Simulation summary

the 180° domain wall on (11-20) in wurtzite Zn0.750Be0.250O, the armchair inversion boundary, one random arrangement of 240 sites by r²SCAN on r²SCAN+rVV10 geometries (remark: not checked against measurements) => wall energy 209 mJ/m², mean barrier for the wall to move one step, held flat 178 mJ/m²
180° domain wall of (010) orientation in HfO2 in its polar orthorhombic Pca2_1 structure, with the tetragonal pattern kept and the polar layers in register, strained across the polar axis by 0% along a and +3% along b by GGA-PBEsol (remark: not checked against measurements; the functionals may have ended in unlike forms of the wall) => wall energy 293.6 mJ/m²
(100) 180° DW in the tetragonal phase of Pb0.667Ca0.333TiO3, one random arrangement of 180 sites by r²SCAN on r²SCAN+rVV10 geometries (remark: not checked against measurements; the walls aren't all flat) => wall energy 175 mJ/m², mean barrier for the wall to move one step, held flat 150 mJ/m²
180° domain wall of (010) orientation in Hf0.806Ti0.194O2 in its polar orthorhombic Pca2_1 structure, with the tetragonal pattern kept and the polar layers in register, one random arrangement of 216 sites by r²SCAN+rVV10 (remark: not checked against measurements) => wall energy 243 mJ/m², mean barrier for the wall to move one step, held flat (with oxygen staying in its cation tetrahedron) 55 mJ/m²
180° domain wall of (010) orientation in Zr0.821Ce0.179O2 in its polar orthorhombic Pca2_1 structure, with the tetragonal pattern reversed and the polar layers in register, which is locally Pbca, one random arrangement of 168 sites by HSE06 on r²SCAN+rVV10 geometries (remark: not checked against measurements) => wall energy 9 mJ/m²